* In₅N₂PAs₂ in R3m, +2.4% biaxial strain in the (0001) plane: DFT-LDA density of states N(E) averaged over approximately EF ± 0.2 eV 0.091 states/eV per atom
* D022 VNi₃ in I4/mmm: GGA-PBEsol density of states N(E) averaged over approximately EF ± 0.2 eV 0.662 states/eV per atom, mean carrier speed at the Fermi energy 2.736 10⁵ m/s
* MgScS₂ in R3̄m: HSE06 hybrid DFT density of states N(E) averaged over approximately EF ± 0.2 eV 0.333 states/eV per atom, mean carrier speed at the Fermi energy 5.766 10⁵ m/s, isotropic shear modulus μ (Hill approximation) 59.02 GPa, modulus of elasticity (Hill average) 145.8 GPa, stiffness matrix element C11 169.2 GPa, stiffness matrix element C12 49.84 GPa
* TaIrSi₂ in Pmc2₁: MS2 density of states N(E) averaged over approximately EF ± 0.2 eV 0.304 states/eV per atom
* CsCl-type LaAg in Pm-3m: SCAN density of states N(E) averaged over approximately EF ± 0.2 eV 0.721 states/eV per atom, mean carrier speed at the Fermi energy 5.997 10⁵ m/s
* rock-salt InAs in Fm-3m, on the lattice of InP: GGA-PBEsol density of states N(E) averaged over approximately EF ± 0.2 eV 0.487 states/eV per atom, mean carrier speed at the Fermi energy 9.091 10⁵ m/s, intraband plasma frequency ωp (isotropic average) 7.641 eV, direction-averaged ρλ 8.727 10⁻¹⁶ Ω m²
* ZrIn₂Ga in I4/mmm, at 0.5 GPa: GGA-PBEsol density of states N(E) averaged over approximately EF ± 0.2 eV 0.297 states/eV per atom, mean carrier speed at the Fermi energy 7.272 10⁵ m/s
* MgSc₂Ir in Fm3̄m: optPBE-vdW density of states N(E) averaged over approximately EF ± 0.2 eV 0.812 states/eV per atom, mean carrier speed at the Fermi energy 2.996 10⁵ m/s, intraband plasma frequency ωp (isotropic average) 3.621 eV, direction-averaged ρλ 12.68 10⁻¹⁶ Ω m²
* TiAuIn₂ in P4/mmm, -3.6% uniaxial strain along [001], other dimensions held: GGA-PBEsol density of states N(E) averaged over approximately EF ± 0.2 eV 0.509 states/eV per atom, mean carrier speed at the Fermi energy 4.413 10⁵ m/s, E_strain 13.16 meV atom⁻¹, tension-positive uniaxial stress -6.491 GPa
* SrHfAu2 in P4/mmm, on the lattice of SrHfPd2: HSE06 hybrid DFT density of states N(E) averaged over approximately EF ± 0.2 eV 0.522 states/eV per atom
* CaGaSiN in P4/nmm: HISS+SOC density of states N(E) averaged over approximately EF ± 0.2 eV 0.042 states/eV per atom
* Ga3In2Bi5 in I-4m2, +0.8% biaxial strain in the (100) plane: r2SCAN meta-GGA density of states N(E) averaged over approximately EF ± 0.2 eV 0.080 states/eV per atom, E_strain 0.973 meV atom⁻¹, half-trace of the in-plane stress tensor (compression negative) 0.561 GPa
* Cu3AsTe2Se2 in C2: r2SCAN meta-GGA density of states N(E) averaged over approximately EF ± 0.2 eV 0.295 states/eV per atom
* CaGa₂Si₂ in P6₃/mmc: r2SCAN meta-GGA (remark: doubtful) density of states N(E) averaged over approximately EF ± 0.2 eV 0.354 states/eV per atom
* TcPd₂PtO₆ in Cmmm: PBEsol+SOC density of states N(E) averaged over approximately EF ± 0.2 eV 0.634 states/eV per atom
* LiNbCu4 in F-43m: GGA-PBEsol density of states N(E) averaged over approximately EF ± 0.2 eV 0.672 states/eV per atom, isotropic shear modulus μ (Hill approximation) 62.17 GPa, modulus of elasticity (Hill average) 162.5 GPa, stiffness matrix element C11 201.9 GPa, stiffness matrix element C12 109.9 GPa, stiffness matrix element C44 76.06 GPa